DFT results

- Ag₂BeI₄ (I4̄2m): PBEsol CBM effective mass 0.23 m_0
- Mg₅SSe₅Sr (Cm): HSE06 (remark: doubtful) CBM effective mass 0.38 m_0
- ClI₄Rb₅ (Immm): rMS-RPBEl CBM effective mass 0.39 m_0
- Al₂AsGaSb₂ (Cm): WC CBM effective mass 0.18 m_0
- Cd6S2SeTe3 (Cm): r2SCAN CBM effective mass 0.10 m_0
- BaO₆SrZr₂ (Imm2): vdW-DF-cx CBM effective mass 0.64 m_0
- I₂Mg₂Se (R3̄m), freestanding sheet, 3 layers: optB88-vdW CBM effective mass 0.32 m_0
- Al₂Ga₃NP₄ (Cm): r2SCAN+D3(BJ) CBM effective mass 0.19 m_0